DFT results

Task: estimate the r2SCAN result for Zr4IrCu in Cmmm.
Answer: unscreened plasma energy of the conduction electrons 3.46 eV, minimum Drude plasma frequency over polarization directions 3.20 eV, ħω of the lowest plasmon 15.07 eV, plasmonic FOM (−Re ε/Im ε) at 633 nm 0.10, solar absorptance of an opaque sample 37 % and luminous transmittance of a 10 nm thick film 18 %